Calculated properties

TiNbAlC [P-3m1], (10-10) surface, 13.3 Å film by PBE → density of electronic states g(E) within roughly 0.2 eV on either side of the Fermi level 0.554 states/eV per atom
YAgSi(10-10) surface [P-62m], thickness t = 18.0 Å by PBEsol → density of electronic states g(E) within roughly 0.2 eV on either side of the Fermi level 0.243 states/eV per atom
C14 TaCo2(10-10) surface [P6_3/mmc], thickness t = 4.1 Å by PBE → density of electronic states g(E) within roughly 0.2 eV on either side of the Fermi level 1.249 states/eV per atom, spin polarization P close to the Fermi level -6.99 %, largest single-site spin moment (m_max) 0.900 μ_B
Ta2CuAl(110) surface [Pmmm], thickness t = 4.6 Å by PBE → density of electronic states g(E) within roughly 0.2 eV on either side of the Fermi level 1.234 states/eV per atom
LaY [P63/mmc] by r2SCAN → density of electronic states g(E) within roughly 0.2 eV on either side of the Fermi level 1.377 states/eV per atom, mean Fermi velocity ⟨v_F⟩ 2.823 10⁵ m/s
L10 NiPt(110) surface [P4/mmm], thickness t = 11.5 Å by LDA → density of electronic states g(E) within roughly 0.2 eV on either side of the Fermi level 1.724 states/eV per atom, spin polarization P close to the Fermi level -52.21 %, largest single-site spin moment (m_max) 0.759 μ_B
PdAuSn2 [P-3m1], (11-20) surface, 6.2 Å film by PBE (remark: doubtful) → density of electronic states g(E) within roughly 0.2 eV on either side of the Fermi level 0.409 states/eV per atom
LaCo2Ge [R-3m] by r2SCAN (remark: doubtful) → density of electronic states g(E) within roughly 0.2 eV on either side of the Fermi level 0.748 states/eV per atom
TiRuO4(100) surface [P-42_1m], thickness t = 9.3 Å by LDA → density of electronic states g(E) within roughly 0.2 eV on either side of the Fermi level 0.684 states/eV per atom
Ti2CoCu(010) surface [P2_1/m], thickness t = 6.0 Å by PBEsol → density of electronic states g(E) within roughly 0.2 eV on either side of the Fermi level 0.841 states/eV per atom
rock-salt ZrN [Fm-3m], (110) surface, 6.5 Å film by rev-vdW-DF2 → density of electronic states g(E) within roughly 0.2 eV on either side of the Fermi level 0.495 states/eV per atom
HfSeTe [P3m1], two-dimensional structure, 2 monolayers by LDA+SOC → density of electronic states g(E) within roughly 0.2 eV on either side of the Fermi level 0.240 states/eV per atom
LuYPCl(11-20) surface [R3m], thickness t = 5.9 Å by PBEsol → density of electronic states g(E) within roughly 0.2 eV on either side of the Fermi level 0.646 states/eV per atom
orthorhombic PtSi [Pnma], (001) surface, 8.9 Å film by PBEsol → density of electronic states g(E) within roughly 0.2 eV on either side of the Fermi level 0.382 states/eV per atom
η-AuSn4 [Ccce] by PBE → density of electronic states g(E) within roughly 0.2 eV on either side of the Fermi level 0.427 states/eV per atom
AgCu2(10-10) surface [P-3m1], thickness t = 7.0 Å by LDA (remark: doubtful: the k-mesh, or the interpolation on it, may be too coarse) → density of electronic states g(E) within roughly 0.2 eV on either side of the Fermi level 0.279 states/eV per atom
β1-Cu3Al(110) surface [Fm-3m], thickness t = 4.1 Å by LDA → density of electronic states g(E) within roughly 0.2 eV on either side of the Fermi level 0.410 states/eV per atom
CoCu [P-6m2] by PBE → density of electronic states g(E) within roughly 0.2 eV on either side of the Fermi level 0.981 states/eV per atom, mean Fermi velocity ⟨v_F⟩ 3.257 10⁵ m/s, spin polarization P close to the Fermi level -65.09 %, largest single-site spin moment (m_max) 1.609 μ_B
Ti5AlI2 [I4/mmm], two-dimensional structure, 2 monolayers by PBE+D3(BJ) → density of electronic states g(E) within roughly 0.2 eV on either side of the Fermi level 1.015 states/eV per atom
FeB-type zirconium monogermanide(100) surface, thickness t = 3.5 Å by PBEsol → density of electronic states g(E) within roughly 0.2 eV on either side of the Fermi level 0.890 states/eV per atom
GaAlNP(11-20) surface [R3m], thickness t = 5.2 Å by PBE+D4 → density of electronic states g(E) within roughly 0.2 eV on either side of the Fermi level 0.371 states/eV per atom
ordered Hf0.5Ti0.5Si2(010) surface [Amm2], thickness t = 3.6 Å by vdW-DF-C09 → density of electronic states g(E) within roughly 0.2 eV on either side of the Fermi level 1.114 states/eV per atom
gamma titanium aluminide(110) surface, thickness t = 14.0 Å by LDA → density of electronic states g(E) within roughly 0.2 eV on either side of the Fermi level 1.001 states/eV per atom
ordered FeS0.5Se0.5 [P4mm] by r2SCAN → density of electronic states g(E) within roughly 0.2 eV on either side of the Fermi level 0.573 states/eV per atom, mean Fermi velocity ⟨v_F⟩ 2.918 10⁵ m/s
gamma′-trinickel aluminide(111) surface, thickness t = 8.1 Å by optB88-vdW → density of electronic states g(E) within roughly 0.2 eV on either side of the Fermi level 1.014 states/eV per atom, spin polarization P close to the Fermi level -35.60 %, largest single-site spin moment (m_max) 0.246 μ_B
TiMoN(100) surface [I-4m2], thickness t = 8.5 Å by PBE → density of electronic states g(E) within roughly 0.2 eV on either side of the Fermi level 0.748 states/eV per atom
β′-CuZn by MS2 → density of electronic states g(E) within roughly 0.2 eV on either side of the Fermi level 0.243 states/eV per atom, mean Fermi velocity ⟨v_F⟩ 13.57 10⁵ m/s
BaCuRuAs2 [I-4m2] by vdW-DF-cx → density of electronic states g(E) within roughly 0.2 eV on either side of the Fermi level 0.738 states/eV per atom
europium iron arsenide(101) surface [I4/mmm], thickness t = 11.0 Å by r2SCAN → density of electronic states g(E) within roughly 0.2 eV on either side of the Fermi level 0.876 states/eV per atom, spin polarization P close to the Fermi level 14.28 %, largest single-site spin moment (m_max) 6.724 μ_B
FeB-type hafnium monosilicide(100) surface [Pnma], thickness t = 10.2 Å by r2SCAN+rVV10 → density of electronic states g(E) within roughly 0.2 eV on either side of the Fermi level 0.505 states/eV per atom
TaWS4 [Pmma], two-dimensional structure, 2 monolayers by optB88-vdW → density of electronic states g(E) within roughly 0.2 eV on either side of the Fermi level 0.422 states/eV per atom
tantalum(110) surface [Im-3m], thickness t = 16.4 Å by PBEsol → density of electronic states g(E) within roughly 0.2 eV on either side of the Fermi level 1.317 states/eV per atom